DFT results

(30-34) twin interface in WC-type TaN
functional: r²SCAN + Landauer transport
remark: this method missed its lab check on pure metals' clean boundaries; a lower structure may exist; sensitive to the cell, as the crystal has few channels
specific resistance: 117 fΩ m²
mean electron reflection probability: 77.1 %
Landauer conductance per area: 0.006611 ×10¹⁵ S/m²